Simulation summary

SrMnSn2O7 (Ama2) by PBE+U => net magnetic moment 0.27 μB/atom
X2-Y2SiO5 (C2/c), +1% biaxial strain in the (010) plane by DFT (PBEsol) => mean electron effective mass 0.54 m_e